| Formula | Symmetry | Case | Method | Result |
|---|---|---|---|---|
| indium tungsten oxide (In6WO12) | R-3 | magnesium replacing indium (Mg_In) | r²SCAN with HSE06 band edges | double donor level (+2/+1) above Ev 1.17 eV; double donor level (+2/+1) below Ec 2.53 eV; transition level (+1/-1) above Ev 1.28 eV; transition level (+1/-1) below Ec 2.41 eV |
| barium lanthanum silver sulfide (Ba2LaAg5S6) | C2/m | silver-on-barium antisite defect (Ag_Ba) | HSE06 hybrid DFT | acceptor level (0/-1) above Ev 0.06 eV; acceptor level (0/-1) below Ec 2.19 eV |